Simulation summary

Formula, Space group, Method, Average Hf Bader charge [e], Average Mn Bader charge [e], Average Pt Bader charge [e]
PtMnHf2, P4/mmm, DFT-r2SCAN, 1.38, -0.65, -2.10